compound & symmetry & system & theory & result \\
\hline
CHf & Fm-3m & La incorporated on the Hf sublattice & DFT (r2SCAN) & q_Bader(La) 1.50 e; atomic magnetic moment of lanthanum 0 μ_B; relaxation volume 13.2 Å³; minimum La-C distance 2.46 angstrom \\
B2Hf & P6/mmm & La incorporated on the Hf sublattice & DFT (r2SCAN) & q_Bader(La) 1.16 e; atomic magnetic moment of lanthanum 0 μ_B; relaxation volume 12.9 Å³; minimum La-B distance 2.60 angstrom; minimum La-Hf distance 3.15 angstrom \\